Relaxed structures from a DFT study of the Ta-terminated rock-salt TaN(111) / L12 Al3Sc(111) junction

They can include metastable forms and reference structures, such as a clean host or a free molecule. Learned potentials proposed many of the starting structures, and made any amorphous part.

The stack (Al60N52Sc20Ta52), relaxed in r2SCAN under constraints:
184
Lattice="11.384 0 0 -5.692 9.8588 0 0 0 34" pbc="T T F"
N 1.751 0.506 6.5
N 10.07 1.264 6.5
N 7.006 2.022 6.5
N 3.941 2.781 6.5
N 0.876 3.539 6.5
N -2.189 4.297 6.5
N 6.13 5.056 6.5
N 3.065 5.814 6.5
N 0 6.573 6.5
N -3.065 7.331 6.5
N 5.254 8.089 6.5
N 2.189 8.848 6.5
N -0.876 9.606 6.5
Ta 6.568 0.253 7.742
Ta 3.503 1.011 7.742
Ta 0.438 1.77 7.742
Ta 8.757 2.528 7.742
Ta 5.692 3.286 7.742
Ta 2.627 4.045 7.742
Ta -0.438 4.803 7.742
Ta 7.881 5.561 7.742
Ta 4.816 6.32 7.742
Ta 1.751 7.078 7.742
Ta -1.314 7.836 7.742
Ta -4.378 8.595 7.742
Ta 3.941 9.353 7.742
N 0 0 8.984
N 8.319 0.758 8.984
N 5.254 1.517 8.984
N 2.189 2.275 8.984
N -0.876 3.033 8.984
N 7.443 3.792 8.984
N 4.378 4.55 8.984
N 1.314 5.309 8.984
N -1.751 6.067 8.984
N 6.568 6.825 8.984
N 3.503 7.584 8.984
N 0.438 8.342 8.984
N -2.627 9.1 8.984
Ta 1.751 0.506 10.227
Ta 10.07 1.264 10.227
Ta 7.006 2.022 10.227
Ta 3.941 2.781 10.227
Ta 0.876 3.539 10.227
Ta -2.189 4.297 10.227
Ta 6.13 5.056 10.227
Ta 3.065 5.814 10.227
Ta 0 6.573 10.227
Ta -3.065 7.331 10.227
Ta 5.254 8.089 10.227
Ta 2.189 8.848 10.227
Ta -0.876 9.606 10.227
N 6.568 0.253 11.469
N 3.503 1.011 11.469
N 0.438 1.77 11.469
N 8.757 2.528 11.469
N 5.692 3.286 11.469
N 2.627 4.045 11.469
N -0.438 4.803 11.469
N 7.881 5.561 11.469
N 4.816 6.32 11.469
N 1.751 7.078 11.469
N -1.314 7.836 11.469
N -4.378 8.595 11.469
N 3.941 9.353 11.469
Ta 0 0 12.711
Ta 8.319 0.758 12.711
Ta 5.254 1.517 12.711
Ta 2.189 2.275 12.711
Ta -0.876 3.033 12.711
Ta 7.443 3.792 12.711
Ta 4.378 4.55 12.711
Ta 1.314 5.309 12.711
Ta -1.751 6.067 12.711
Ta 6.568 6.825 12.711
Ta 3.503 7.584 12.711
Ta 0.438 8.342 12.711
Ta -2.627 9.1 12.711
N 1.725 0.599 13.937
N 7.041 2.049 13.897
N 3.9 2.791 13.898
N 0.925 3.418 13.942
N -2.321 4.31 13.939
N 6.224 5.034 13.936
N 3.036 5.758 13.949
N 0.083 6.679 13.942
N -3.009 7.331 13.947
N 5.25 8.086 13.898
N 2.124 8.776 13.936
N -0.869 9.572 13.897
N 10.03 1.324 13.951
Ta -0.441 4.806 14.797
Ta 4.846 6.289 15.045
Ta -4.372 8.635 15.042
Ta 3.903 9.35 15.045
Ta 6.605 0.306 15.105
Ta 3.528 0.957 15.111
Ta 5.63 3.287 15.105
Ta 8.686 2.597 15.241
Ta 2.606 3.955 15.227
Ta -1.234 7.865 15.216
Ta 0.327 1.721 15.276
Ta 7.888 5.677 15.275
Ta 1.856 7.013 15.276
Al 6.703 2.267 17.449
Al 3.876 2.382 17.45
Al 6.598 7.179 17.377
Al 3.813 7.375 17.381
Al -0.496 9.72 17.446
Al 5.377 9.679 17.377
Sc -0.426 4.787 17.605
Al 9.773 2.218 17.667
Al 1.187 2.424 17.67
Al 8.101 4.582 17.667
Sc 5.226 4.788 17.662
Al 2.389 5.041 17.674
Al -2.047 7.108 17.667
Al 0.816 7.366 17.676
Sc -3.251 9.692 17.663
Sc 2.424 9.756 17.663
Sc 5.265 8.074 19.903
Al 1.013 0.676 19.983
Al 3.855 0.686 19.972
Al 6.676 0.689 19.975
Al 9.559 0.676 19.973
Al 5.263 3.131 19.971
Sc 8.105 3.112 20.005
Al -0.399 3.158 19.985
Sc 2.45 3.156 20.011
Al -1.852 5.579 19.983
Al 0.971 5.627 19.986
Al 3.832 5.634 19.975
Al 6.675 5.597 19.982
Al -3.289 8.055 19.971
Sc -0.453 8.097 20.01
Al 2.413 8.092 19.983
Sc -0.42 1.499 22.34
Sc 5.266 1.501 22.33
Sc -3.277 6.426 22.338
Sc 2.418 6.436 22.341
Al 2.419 1.493 22.37
Al 8.114 1.491 22.364
Al -1.853 3.96 22.373
Al 1.002 3.966 22.374
Al 3.851 3.973 22.366
Al 6.683 3.97 22.369
Al -0.43 6.436 22.374
Al 5.268 6.437 22.362
Al -4.702 8.894 22.362
Al -1.861 8.899 22.364
Al 1.004 8.899 22.37
Al 3.847 8.89 22.361
Al 0.998 2.322 24.745
Al 3.844 2.322 24.745
Al 6.69 2.322 24.745
Al 9.536 2.322 24.745
Sc -0.425 4.786 24.745
Al 2.421 4.786 24.745
Sc 5.267 4.786 24.745
Al 8.113 4.786 24.745
Al -1.848 7.251 24.745
Al 0.998 7.251 24.745
Al 3.844 7.251 24.745
Al 6.69 7.251 24.745
Sc -3.271 9.716 24.745
Al -0.425 9.716 24.745
Sc 2.421 9.716 24.745
Al 5.267 9.716 24.745
Al 0.998 0.679 27.118
Al 3.844 0.679 27.118
Al 6.69 0.679 27.118
Al 9.536 0.679 27.118
Al -0.425 3.143 27.118
Sc 2.421 3.143 27.118
Al 5.267 3.143 27.118
Sc 8.113 3.143 27.118
Al -1.848 5.608 27.118
Al 0.998 5.608 27.118
Al 3.844 5.608 27.118
Al 6.69 5.608 27.118
Al -3.271 8.073 27.118
Sc -0.425 8.073 27.118
Al 2.421 8.073 27.118
Sc 5.267 8.073 27.118

The stack (Al60N52Sc20Ta52), relaxed in r2SCAN under constraints:
184
Lattice="11.384 0 0 -5.692 9.8588 0 0 0 34" pbc="T T F"
N 1.751 0.506 6.5
N 10.07 1.264 6.5
N 7.006 2.022 6.5
N 3.941 2.781 6.5
N 0.876 3.539 6.5
N -2.189 4.297 6.5
N 6.13 5.056 6.5
N 3.065 5.814 6.5
N 0 6.573 6.5
N -3.065 7.331 6.5
N 5.254 8.089 6.5
N 2.189 8.848 6.5
N -0.876 9.606 6.5
Ta 6.568 0.253 7.742
Ta 3.503 1.011 7.742
Ta 0.438 1.77 7.742
Ta 8.757 2.528 7.742
Ta 5.692 3.286 7.742
Ta 2.627 4.045 7.742
Ta -0.438 4.803 7.742
Ta 7.881 5.561 7.742
Ta 4.816 6.32 7.742
Ta 1.751 7.078 7.742
Ta -1.314 7.836 7.742
Ta -4.378 8.595 7.742
Ta 3.941 9.353 7.742
N 0 0 8.984
N 8.319 0.758 8.984
N 5.254 1.517 8.984
N 2.189 2.275 8.984
N -0.876 3.033 8.984
N 7.443 3.792 8.984
N 4.378 4.55 8.984
N 1.314 5.309 8.984
N -1.751 6.067 8.984
N 6.568 6.825 8.984
N 3.503 7.584 8.984
N 0.438 8.342 8.984
N -2.627 9.1 8.984
Ta 1.751 0.506 10.227
Ta 10.07 1.264 10.227
Ta 7.006 2.022 10.227
Ta 3.941 2.781 10.227
Ta 0.876 3.539 10.227
Ta -2.189 4.297 10.227
Ta 6.13 5.056 10.227
Ta 3.065 5.814 10.227
Ta 0 6.573 10.227
Ta -3.065 7.331 10.227
Ta 5.254 8.089 10.227
Ta 2.189 8.848 10.227
Ta -0.876 9.606 10.227
N 6.568 0.253 11.469
N 3.503 1.011 11.469
N 0.438 1.77 11.469
N 8.757 2.528 11.469
N 5.692 3.286 11.469
N 2.627 4.045 11.469
N -0.438 4.803 11.469
N 7.881 5.561 11.469
N 4.816 6.32 11.469
N 1.751 7.078 11.469
N -1.314 7.836 11.469
N -4.378 8.595 11.469
N 3.941 9.353 11.469
Ta 0 0 12.711
Ta 8.319 0.758 12.711
Ta 5.254 1.517 12.711
Ta 2.189 2.275 12.711
Ta -0.876 3.033 12.711
Ta 7.443 3.792 12.711
Ta 4.378 4.55 12.711
Ta 1.314 5.309 12.711
Ta -1.751 6.067 12.711
Ta 6.568 6.825 12.711
Ta 3.503 7.584 12.711
Ta 0.438 8.342 12.711
Ta -2.627 9.1 12.711
N 1.775 0.546 13.912
N 10.026 1.266 13.912
N 6.944 2.106 13.901
N 4.04 2.794 13.899
N 0.788 3.601 13.943
N -2.212 4.365 13.916
N 6.086 4.963 13.899
N 3.017 5.757 13.915
N -2.96 7.383 13.946
N 5.273 8.051 13.91
N 2.182 8.743 13.941
N -0.812 9.584 13.914
N -0.002 6.571 13.983
Ta 7.746 5.681 15.049
Ta 6.725 0.31 15.051
Ta 3.593 0.989 15.076
Ta 0.382 1.747 15.078
Ta 8.733 2.616 15.078
Ta 2.594 3.874 15.057
Ta 4.749 6.261 15.076
Ta -4.376 8.663 15.072
Ta 3.992 9.321 15.072
Ta -0.549 4.8 15.218
Ta 1.807 6.988 15.21
Ta -1.251 7.924 15.231
Ta 5.69 3.287 15.309
Al 8.423 0.095 17.416
Al 1.532 2.545 17.425
Al -1.214 2.553 17.404
Al 7.108 7.277 17.422
Al 4.1 7.56 17.399
Al -2.899 9.664 17.408
Al 7.111 2.428 17.485
Al 4.204 2.511 17.478
Al 5.746 4.976 17.475
Sc -0.006 0.016 17.629
Sc -2.75 4.851 17.663
Sc 2.885 5.078 17.663
Sc -0.141 9.854 17.668
Al 0.084 5.035 17.813
Al -1.407 7.311 17.836
Al 1.301 7.451 17.803
Sc 2.841 1.644 19.91
Sc 8.552 1.672 19.906
Sc 5.67 6.603 19.905
Al 0.012 1.675 19.965
Al 5.679 1.655 19.955
Al -1.4 4.113 20.025
Al 1.442 4.123 20.001
Al 4.264 4.139 19.951
Al 7.123 4.124 19.95
Al -2.866 6.572 20.008
Al 2.841 6.622 20.021
Al -4.269 9.038 19.965
Al -1.449 9.044 20.03
Al 1.414 9.078 19.998
Al 4.25 9.066 19.968
Sc -0.002 6.592 20.138
Sc 5.686 3.307 22.325
Al 1.412 0.835 22.351
Al 4.258 0.847 22.363
Al 9.963 0.841 22.351
Al 7.113 0.852 22.363
Sc 0.001 3.301 22.357
Al 2.847 3.298 22.365
Al 8.53 3.299 22.36
Al -1.449 5.757 22.405
Al 1.44 5.761 22.405
Al 4.269 5.773 22.36
Al 7.097 5.77 22.365
Sc -2.86 8.233 22.359
Sc 2.842 8.244 22.357
Al 5.683 8.242 22.35
Al -0.008 8.26 22.405
Sc -0.008 0.019 24.754
Al 2.838 0.019 24.754
Sc 5.684 0.019 24.754
Al 8.53 0.019 24.754
Al -1.431 2.484 24.754
Al 1.415 2.484 24.754
Al 4.261 2.484 24.754
Al 7.107 2.484 24.754
Sc -2.854 4.949 24.754
Al -0.008 4.949 24.754
Sc 2.838 4.949 24.754
Al 5.684 4.949 24.754
Al -4.277 7.414 24.754
Al -1.431 7.414 24.754
Al 1.415 7.414 24.754
Al 4.261 7.414 24.754
Al -0.008 1.663 27.127
Sc 2.838 1.663 27.127
Al 5.684 1.663 27.127
Sc 8.53 1.663 27.127
Al -1.431 4.127 27.127
Al 1.415 4.127 27.127
Al 4.261 4.127 27.127
Al 7.107 4.127 27.127
Al -2.854 6.592 27.127
Sc -0.008 6.592 27.127
Al 2.838 6.592 27.127
Sc 5.684 6.592 27.127
Al -4.277 9.057 27.127
Al -1.431 9.057 27.127
Al 1.415 9.057 27.127
Al 4.261 9.057 27.127

The stack (Al60N52Sc20Ta52), relaxed in r2SCAN under constraints:
184
Lattice="11.384 0 0 -5.692 9.8588 0 0 0 34" pbc="T T F"
N 1.751 0.506 6.5
N 10.07 1.264 6.5
N 7.006 2.022 6.5
N 3.941 2.781 6.5
N 0.876 3.539 6.5
N -2.189 4.297 6.5
N 6.13 5.056 6.5
N 3.065 5.814 6.5
N 0 6.573 6.5
N -3.065 7.331 6.5
N 5.254 8.089 6.5
N 2.189 8.848 6.5
N -0.876 9.606 6.5
Ta 6.568 0.253 7.742
Ta 3.503 1.011 7.742
Ta 0.438 1.77 7.742
Ta 8.757 2.528 7.742
Ta 5.692 3.286 7.742
Ta 2.627 4.045 7.742
Ta -0.438 4.803 7.742
Ta 7.881 5.561 7.742
Ta 4.816 6.32 7.742
Ta 1.751 7.078 7.742
Ta -1.314 7.836 7.742
Ta -4.378 8.595 7.742
Ta 3.941 9.353 7.742
N 0 0 8.984
N 8.319 0.758 8.984
N 5.254 1.517 8.984
N 2.189 2.275 8.984
N -0.876 3.033 8.984
N 7.443 3.792 8.984
N 4.378 4.55 8.984
N 1.314 5.309 8.984
N -1.751 6.067 8.984
N 6.568 6.825 8.984
N 3.503 7.584 8.984
N 0.438 8.342 8.984
N -2.627 9.1 8.984
Ta 1.751 0.506 10.227
Ta 10.07 1.264 10.227
Ta 7.006 2.022 10.227
Ta 3.941 2.781 10.227
Ta 0.876 3.539 10.227
Ta -2.189 4.297 10.227
Ta 6.13 5.056 10.227
Ta 3.065 5.814 10.227
Ta 0 6.573 10.227
Ta -3.065 7.331 10.227
Ta 5.254 8.089 10.227
Ta 2.189 8.848 10.227
Ta -0.876 9.606 10.227
N 6.568 0.253 11.469
N 3.503 1.011 11.469
N 0.438 1.77 11.469
N 8.757 2.528 11.469
N 5.692 3.286 11.469
N 2.627 4.045 11.469
N -0.438 4.803 11.469
N 7.881 5.561 11.469
N 4.816 6.32 11.469
N 1.751 7.078 11.469
N -1.314 7.836 11.469
N -4.378 8.595 11.469
N 3.941 9.353 11.469
Ta 0 0 12.711
Ta 8.319 0.758 12.711
Ta 5.254 1.517 12.711
Ta 2.189 2.275 12.711
Ta -0.876 3.033 12.711
Ta 7.443 3.792 12.711
Ta 4.378 4.55 12.711
Ta 1.314 5.309 12.711
Ta -1.751 6.067 12.711
Ta 6.568 6.825 12.711
Ta 3.503 7.584 12.711
Ta 0.438 8.342 12.711
Ta -2.627 9.1 12.711
N 1.705 0.412 13.898
N 10.026 1.203 13.914
N 4.051 2.829 13.948
N 0.89 3.503 13.911
N -2.192 4.2 13.939
N 6.196 5.04 13.914
N 3.09 5.855 13.912
N -0.045 6.57 13.911
N -3.131 7.408 13.901
N 5.354 8.1 13.899
N 2.1 8.912 13.943
N -0.892 9.682 13.917
N 6.996 2.017 13.985
Ta 3.364 1.129 15.049
Ta 0.372 1.715 15.076
Ta 2.631 4.112 15.068
Ta -0.387 4.775 15.081
Ta 8.041 5.616 15.06
Ta 4.906 6.296 15.082
Ta 1.694 7.054 15.074
Ta -1.339 7.929 15.069
Ta 3.908 9.18 15.055
Ta 6.46 0.247 15.23
Ta 8.811 2.438 15.196
Ta 5.754 3.382 15.232
Ta -4.38 8.592 15.308
Al 2.721 2.72 17.419
Al -0.288 3.004 17.403
Al 4.103 5.098 17.404
Al -1.654 5.395 17.425
Al 2.841 7.85 17.419
Al 0.09 7.85 17.397
Al 1.36 0.421 17.474
Al -2.959 7.727 17.48
Al 5.515 7.823 17.479
Sc 1.305 5.317 17.629
Sc 4.249 0.293 17.666
Sc 9.879 0.526 17.664
Sc 6.856 5.303 17.672
Al 7.077 0.473 17.829
Al 5.592 2.753 17.835
Al 8.292 2.897 17.791
Sc 1.286 2.05 19.906
Sc 4.149 6.949 19.908
Sc -1.523 6.979 19.906
Al 4.133 2.02 20.008
Al 9.84 2.071 20.018
Al -0.134 4.513 19.97
Al 2.73 4.485 19.967
Al 5.551 4.491 20.032
Al 8.414 4.525 19.995
Al 1.319 6.982 19.964
Al 6.987 6.962 19.956
Al -2.954 9.43 19.952
Al -0.095 9.421 20.032
Al 2.751 9.43 20.007
Al 5.57 9.445 19.95
Sc 6.999 2.04 20.14
Sc -4.391 8.612 22.325
Al -0.116 1.219 22.36
Al 2.712 1.216 22.365
Al 5.55 1.203 22.405
Al 8.44 1.207 22.406
Sc -1.543 3.69 22.356
Al 1.298 3.689 22.351
Sc 4.139 3.68 22.36
Al 6.992 3.707 22.406
Al -0.114 6.146 22.351
Al 2.72 6.14 22.351
Al -2.964 6.157 22.363
Al 5.566 6.153 22.363
Al -1.546 8.604 22.362
Sc 1.308 8.605 22.359
Al 4.155 8.603 22.366
Al 1.3 0.396 24.755
Sc 4.146 0.396 24.755
Al 6.992 0.396 24.755
Sc 9.838 0.396 24.755
Al -0.123 2.86 24.755
Al 2.723 2.86 24.755
Al 5.569 2.86 24.755
Al 8.415 2.86 24.755
Al -1.546 5.325 24.755
Sc 1.3 5.325 24.755
Al 4.146 5.325 24.755
Sc 6.992 5.325 24.755
Al -2.969 7.79 24.755
Al -0.123 7.79 24.755
Al 2.723 7.79 24.755
Al 5.569 7.79 24.755
Sc 1.3 2.039 27.128
Al 4.146 2.039 27.128
Sc 6.992 2.039 27.128
Al 9.838 2.039 27.128
Al -0.123 4.503 27.128
Al 2.723 4.503 27.128
Al 5.569 4.503 27.128
Al 8.415 4.503 27.128
Sc -1.546 6.968 27.128
Al 1.3 6.968 27.128
Sc 4.146 6.968 27.128
Al 6.992 6.968 27.128
Al -2.969 9.433 27.128
Al -0.123 9.433 27.128
Al 2.723 9.433 27.128
Al 5.569 9.433 27.128
